First-principles data

| compound | symmetry | case | method | remark | result |
|---|---|---|---|---|---|
| BeCd<sub>2</sub>STe<sub>2</sub> | Cm, monoclinic | - | PET-OMAD-S (machine-learned potential) | - | modulus of rigidity (Hill average) 20.67 GPa; E<sub>Hill</sub> 54.65 GPa; Poisson's ratio (Hill) 0.322; longitudinal wave velocity of the polycrystalline aggregate 3.795 km s⁻¹; transverse sound velocity v<sub>t</sub> of the polycrystalline aggregate 1.945 km s⁻¹; Θ<sub>D</sub> (elastic) 217.9 K |
| BaAgIn<sub>6</sub> | P4/mmm, tetragonal | - | vdW-DF3-opt2 | - | volume 27.8 Å^3/atom |
| PdPt<sub>7</sub>In<sub>4</sub> | P-1, triclinic | - | r²SCAN | - | theoretical density 16.03 g/cm³; mean nearest-neighbor separation 2.776 angstrom; lattice constant a 4.874 angstrom; lattice parameter b 6.574 angstrom; lattice constant c 7.024 angstrom; average distance from Pd to its 12 nearest neighbors 2.849 angstrom |
| ordered Zn<sub>0.5</sub>Hg<sub>0.5</sub>Se | Cm, monoclinic | uniaxially strained by +1% along [001] | Stillinger-Weber (force field) | - | strain-induced change in total energy 0.466 meV per atom; stress along the uniaxial loading direction (positive for tension) 0.597 GPa |
| SnGe5C2 | Cmm2 | - | WC | - | computed E<sub>g</sub> 0.00 eV |
| Cu<sub>3</sub>InSb<sub>2</sub> | I4/mmm, tetragonal | - | HSE06 | - | average DOS within approximately ±0.2 eV of the Fermi level 0.337 states/eV per atom |
| BaSrPdAg | F-43m, cubic | - | WC | - | heat of formation -0.36 eV/atom |
| Sc4NbTe4 | C2/m | - | HSE06 | - | computed E<sub>g</sub> 0.00 eV |
| CsKPbF<sub>6</sub> | P3m1, trigonal | - | HISS | doubtful: the cell and its end members may not have kept one structure | ΔH<sub>mix</sub> relative to Cs<sub>2</sub>PbF<sub>6</sub> (P-3m1) and K<sub>2</sub>PbF<sub>6</sub> (P-3m1) 12.29 meV per atom |
| ordered Cd<sub>0.4</sub>Hg<sub>0.6</sub>Te | R3m, rhombohedral | - | PBEsol | without LO-TO splitting | maximum zone-center phonon frequency (no LO-TO splitting) 152 cm^-1 |
| FeRhCoSi | F-43m | -1% uniaxial strain along [001] | PBEsol | - | magnetization M 1.18 Bohr magnetons per atom |
| LaCuS2 | P3m1 | - | HSE06 | - | computed smallest valence-to-conduction band gap at the same k-point 2.914 eV |
| Ti<sub>2</sub>AgPdGa<sub>2</sub> | P-6m2, hexagonal | under 12 GPa pressure | N12 | - | volume 14.3 Å^3/atom |
| LaGaO<sub>2</sub>S | P4mm, tetragonal | - | SevenNet-l3i5+D3(BJ) (machine-learned potential) | - | volume 16.7 Å^3/atom |
| Ta<sub>3</sub>WAs<sub>4</sub> | C2, monoclinic | - | r²SCAN | - | average DOS within approximately ±0.2 eV of the Fermi level 0.413 states/eV per atom |
| MoCoRh<sub>5</sub>In | Pmmm, orthorhombic | - | PET-OMat-S (machine-learned potential) | - | modulus of rigidity (Hill average) 108.4 GPa; E<sub>Hill</sub> 275.1 GPa; Poisson's ratio (Hill) 0.269; longitudinal wave velocity of the polycrystalline aggregate 5.526 km s⁻¹; transverse sound velocity v<sub>t</sub> of the polycrystalline aggregate 3.107 km s⁻¹; Θ<sub>D</sub> (elastic) 422.1 K |
| ordered Mg<sub>0.25</sub>Cd<sub>0.5</sub>Hg<sub>0.25</sub>Te | P-42m, tetragonal | - | HISS | - | computed E<sub>g</sub> 1.79 eV |
| NiPt | Pm-3m, cubic | - | EAM (force field) | - | volume 12.3 Å^3/atom |
| PdWP<sub>2</sub> | P6<sub>3</sub>/mmc, hexagonal | - | PET-OMat-S (machine-learned potential) | - | volume 15.4 Å^3/atom |
| ordered Sn<sub>0.375</sub>Ge<sub>0.25</sub>Si<sub>0.375</sub> | P3m1, trigonal | - | WC | - | volume 26.3 Å^3/atom |
| TaVGa | Imma, orthorhombic | under biaxial strain of +1% in the (100) plane | HSE12s | - | computed E<sub>g</sub> 0.00 eV |
| LiAgPb2I6 | R3 | at 2 GPa | DSH | - | computed smallest valence-to-conduction band gap at the same k-point 3.636 eV |
| CuBC4N4 | P-43m | - | MS1 | - | volume 15.8 Å^3/atom |
| HfPdAgZn | F-43m | - | PET-OMAD-S (machine-learned potential) | without LO-TO splitting | maximum zone-center phonon frequency (no LO-TO splitting) 157 cm^-1 |
| InAsO<sub>2</sub> | R-3m, rhombohedral | at the lattice parameters of InScO<sub>2</sub> | r²SCAN | - | average DOS within approximately ±0.2 eV of the Fermi level 0.160 states/eV per atom; average band velocity magnitude at E<sub>F</sub> 10.01 10⁵ m/s |
| LiBeAs | P6<sub>3</sub>mc, hexagonal | - | r2SCAN0 | - | computed smallest valence-to-conduction band gap at the same k-point 3.343 eV |
| AlB<sub>7</sub>N<sub>8</sub> | P3m1, trigonal | under biaxial strain of +1% in the (0001) plane | PET-OMat-S (machine-learned potential) | - | mean κ<sub>lat</sub> (T = 300 K) 197.3 W/(m·K); lattice contribution to the thermal conductivity normal to the c axis at 300 K 254.0 W/(m·K); phonon thermal conductivity along the c-axis at 300 K 83.92 W/(m·K); directionally averaged lattice thermal conductivity at 300 K without isotope scattering 255.6 W/(m·K) |
| NiAgC<sub>4</sub>N<sub>4</sub> | Cmcm, orthorhombic | - | rev-vdW-DF2+U | - | magnetization M 0.10 Bohr magnetons per atom |
| ZrNbSn | I4/mmm, tetragonal | under biaxial strain of +1% in the (110) plane | MS0 | - | volume 21.2 Å^3/atom |
| TaNbPd2 | P4mm | - | PBEsol | - | volume 16.1 Å^3/atom |
| In<sub>2</sub>AlNSb<sub>2</sub> | P3m1, trigonal | under 2 GPa pressure | PBEsol | - | volume 24.7 Å^3/atom |
| ordered CdSe<sub>0.5</sub>Te<sub>0.5</sub> | P-4m2, tetragonal | - | SG4 | - | volume 31.2 Å^3/atom |